{"compound": "monoclinic Zr2SnGeSi2N8", "space_group": "Pm, monoclinic", "method": "LDA", "remark": "doubtful: the cell and its end members may not have kept one structure", "energy of mixing from Sn3GeSi2N8 and Zr3GeSi2N8 in the Pm structure [meV/atom]": -2.109}
{"compound": "monoclinic ZrSn2GeSi2N8", "space_group": "Pm, monoclinic", "method": "LDA", "remark": "doubtful: it includes the strain energy of another functional's geometry", "energy of mixing from Sn3GeSi2N8 and Zr3GeSi2N8 in the Pm structure [meV/atom]": 14.07}